DFT results

PET-OMat-S (machine-learned potential) predicts that TiRuAl2 [F-43m] (at 8 GPa) has a lowest optical phonon at the zone centre (negative if imaginary) of 201.0 cm⁻¹, a mean lattice thermal conductivity at 300 K of 14.90 W/(m K) and a mean lattice thermal conductivity at 300 K with a single isotope of each element of 15.37 W/(m K).
PBEsol gives BeCd$_2$O$_3$ [Imm2] (-1.6% biaxial strain parallel to (001)) a lowest optical phonon at the zone centre (negative if imaginary) of 58.49 cm⁻¹.
r²SCAN predicts that Ga$_3$AlP$_2$As$_2$ [R3m] has a lowest optical phonon at the zone centre (negative if imaginary) of 58.35 cm⁻¹, a mean electronic relative permittivity of 9.615 and a long-wavelength refractive index (mean over directions) of 3.101.
r²SCAN predicts that In$_2$Ga$_3$N$_4$Sb [R3m] has a lowest optical phonon at the zone centre (negative if imaginary) of 30.06 cm⁻¹.
SevenNet-0+D3(BJ) (machine-learned potential) predicts that Bi$_2$OSe$_2$ [C2/m] has a lowest optical phonon at the zone centre (negative if imaginary) of 35.40 cm⁻¹.
CHGNet 0.3.0+D3(BJ) (machine-learned potential) gives LiSO3F [C2/m] (-0.75% biaxial strain in the (001) plane) a lowest optical phonon at the zone centre (negative if imaginary) of 71.29 cm⁻¹.
r²SCAN gives NbAgCo$_4$ [F-43m] (constrained to the NbAgCu$_4$ lattice) (remark: doubtful) a lowest optical phonon at the zone centre (negative if imaginary) of -144.7 cm⁻¹.
PET-MAD-S 1.6+D3(BJ) (machine-learned potential) gives B$_3$P$_2$Sb [P-4m2] a lowest optical phonon at the zone centre (negative if imaginary) of 106.0 cm⁻¹.
PBEsol gives Pb$_3$Sn$_2$HgTe$_6$ [C2/m] a lowest optical phonon at the zone centre (negative if imaginary) of 19.50 cm⁻¹.
r²SCAN predicts that Hf$_2$C [P-31m] (constrained to the Ta$_2$C lattice) has a lowest optical phonon at the zone centre (negative if imaginary) of 65.09 cm⁻¹.
r²SCAN predicts that HfNbCu [P4/nmm] (on the lattice of HfMoCu) has a lowest optical phonon at the zone centre (negative if imaginary) of 68.69 cm⁻¹.
HSE06 predicts that HfRh$_2$Cu [P4/mmm] has a lowest optical phonon at the zone centre (negative if imaginary) of 119.4 cm⁻¹.
LDA gives SnI2 [P3m1] (+3.38% shear strain between [0001] and [1-100]) a lowest optical phonon at the zone centre (negative if imaginary) of 14.86 cm⁻¹.
r²SCAN predicts that MgCd3S4 [R3m] has a lowest optical phonon at the zone centre (negative if imaginary) of 34.44 cm⁻¹.
PBEsol gives LaPbSbO$_6$ [P312] a lowest optical phonon at the zone centre (negative if imaginary) of 88.30 cm⁻¹, a mean electronic relative permittivity of 4.514, a long-wavelength refractive index (mean over directions) of 2.125 and a birefringence (extraordinary less ordinary index) of -0.161.
PBEsol gives Ta$_2$GeSi$_3$ [Cm] a lowest optical phonon at the zone centre (negative if imaginary) of 135.7 cm⁻¹, an electron-phonon coupling constant λ of 0.277 and an electrons' mean free path at 300 K of 13.49 nm.